Crystal  System  Method  Interatomic distance r(Sn–O) to the 7th closest O atom [angstrom]  k_stretch(Sn–O) for the 7th nearest O [eV/Å²]
baddeleyite-type HfO2  Sn at the Hf position, charge state -2  r2SCAN  2.58  0.1